First-principles data

Q: What does r2SCAN give for the (110) facet of molybdenum (6.7 Å thick layer)?
A: The DOS near EF (about ±0.2 eV) is 0.910 states/eV per atom.

Task: estimate the PBE result for the (001) facet of titanium [#225] (6.1 Å thick layer).
Answer: DOS near EF (about ±0.2 eV) 2.242 states/eV per atom

Q: What does r2SCAN+D3(BJ) give for the (11-20) facet of CaSiGe [#160] (11.7 Å thick layer)?
A: The DOS near EF (about ±0.2 eV) is 0.234 states/eV per atom.

Q: What does PBEsol give for Heusler AlRu2Nb?
A: The DOS near EF (about ±0.2 eV) is 0.075 states/eV per atom.

Task: estimate the PBEsol result for a slab model of the (110) surface of columbium (thickness ≈ 9 Å, W substituted for the outermost Nb).
Answer: DOS near EF (about ±0.2 eV) 0.869 states/eV per atom

Q: What does PBEsol give for the (0001) facet of AlGaZn [#166] (20.6 Å thick layer)?
A: The DOS near EF (about ±0.2 eV) is 0.315 states/eV per atom.

Task: estimate the r2SCAN result for the (100) facet of Nb2SrPbO6 [#121] (11.5 Å thick layer).
Answer: DOS near EF (about ±0.2 eV) 0.302 states/eV per atom

Task: estimate the PBE+rVV10L result for a slab model of the (10-10) surface of niobium(III) nitride (thickness ≈ 10 Å, Ta substituted for the outermost Nb).
Answer: DOS near EF (about ±0.2 eV) 0.456 states/eV per atom

Task: estimate the PBEsol result for the (100) facet of ordered RuP0.5As0.5 [#31] (4.8 Å thick layer).
Answer: DOS near EF (about ±0.2 eV) 1.028 states/eV per atom

Task: estimate the PBEsol result for the (010) facet of ordered Zr1.5Ti0.5N [#38] (15.4 Å thick layer).
Answer: DOS near EF (about ±0.2 eV) 0.766 states/eV per atom

Q: What does WC give for the (001) facet of manganese disulphide [#205] (10.9 Å thick layer)?
A: The DOS near EF (about ±0.2 eV) is 0.717 states/eV per atom, the spin polarization near EF is -62.70 % and the maximum spin magnetic moment on a single atom is 3.008 μB.

Task: estimate the r2SCAN result for the (100) facet of tin antimonide [#119] (5.9 Å thick layer).
Answer: DOS near EF (about ±0.2 eV) 0.452 states/eV per atom